Calculated properties

Within r²SCAN+rVV10, a (110) superlattice of rutile TiO2 and SnO2 (1 and 1 cation planes in turn, stress-free, space group Pm, the ideal rutile cell's axes a ≤ b) (remark: not checked against measurements) is found to have a lattice constant a of 4.692 Å, a lattice constant b of 4.692 Å, a lattice constant c of 3.080 Å, a volume per formula unit of 33.90 Å³ and a largest deviation of a cell angle from 90° of 0.9 degrees. Within PBEsol, Ruddlesden-Popper-type Ca3Hf2O7 (zero-stress Cmc2_1 structure, axes as in the ideal tetragonal RP cell, a ≤ b) is found to have a lattice constant a of 4.002 Å, a lattice constant b of 4.002 Å, a lattice constant c of 19.688 Å and a volume per formula unit of 157.63 Å³. Hf1 Os1 Si1 in P-62m was studied in RPBE (remark: the lattice has imaginary phonons at 295 K in one or more functionals), where its lattice constant a equals 6.6642 Å and its lattice constant c equals 3.764 Å. Within r2SCAN, layered hexagonal (held flat) AlN with Ca on 8.33% of the cation sites and Si on 8.33% of the cation sites (clamped to the wurtzite phase's (0001) plane at -2% biaxial strain, one quasi-random Al40Ca4Si4N48 cell) (remark: not checked against measurements) is found to have a lattice constant a of 3.082 Å and a lattice constant c of 4.745 Å. Within LDA, Be-substituted ZnO in the zinc blende structure, with a Be cation site fraction of 4.17% (zero external stress, random alloy modelled by one Zn46Be2O48 SQS) (remark: not checked against measurements) is found to have a lattice constant a of 4.458 Å. Within LDA, Zr-doped rutile TiO2 (1 Zr replacing Ti in 8 formula units) (C2 phase, (001) thin film with -2% in-plane biaxial strain, axes as in undistorted rutile, a ≤ b) (remark: not checked against measurements) is found to have a lattice constant a of 4.497 Å, a lattice constant b of 4.497 Å, a lattice constant c of 3.000 Å, a volume per formula unit of 30.34 Å³ and a largest deviation of a cell angle from 90° of 0.5 degrees. scandium-doped wurtzite AlN (29.2% of cation sites) (zero external stress, random alloy modelled by one Al34Sc14N48 SQS) was studied in r²SCAN+rVV10, where its lattice constant a equals 3.239 Å and its lattice constant c equals 5.004 Å. Within r2SCAN, calcium-doped wurtzite ZnO (25% of cation sites) (film orientation (0001), 0% biaxial strain, Zn36Ca12O48 simulation cell, one quasi-random structure) (remark: not checked against measurements) is found to have a lattice constant a of 3.378 Å and a lattice constant c of 5.230 Å.